Computed values

## Cu2Pt(11-20) surface (P-3m1, no. 164), 4.0 Å thick film
DFT-r2SCAN results
surface formation energy: 2.0 J m-2

## AuNb8(101) surface (I4/mmm, no. 139), 12.7 Å thick film
r²SCAN+SOC results
remark: doubtful: it includes the strain energy of another functional's geometry
surface formation energy: 2.5 J m-2

## BaGaLiP2(001) surface (C2/m, no. 12), 8.3 Å thick film
DFT-HSE06 results
surface formation energy: 0.5 J m-2

## Au5FePd6(010) surface (Cmmm, no. 65), 6.0 Å thick film
DFT-PBEsol results
surface formation energy: 1.5 J m-2